First-principles data

transition-state theory on r2SCAN+rVV10 run on bare (110) face of molybdenum, MoCl5 adsorbed on a full inhibitor layer of 1-hexyne (bound by BuCCH → C6H9* + ½ H2; 5.9 per nm²), less one molecule per cell,, surface cell area 1.54 nm² (remark: not checked against measurements; it binds more strongly between the inhibitors; the adsorbed precursor is ionized, so this holds only at about one per cell; with estimated vibrations) finished: Arrhenius parameter Ea of molecular desorption at 400 °C = 1.26 eV, log10(ν_des / s⁻¹) for desorption of the intact molecule at 400 °C = 16.8, log10 k_des (k_des in s⁻¹) for desorption of the intact molecule at 250 °C = 4.7, log10 k_des (k_des in s⁻¹) for desorption of the intact molecule at 400 °C = 7.4, log10 k_des (k_des in s⁻¹) for desorption of the intact molecule at 550 °C = 9.1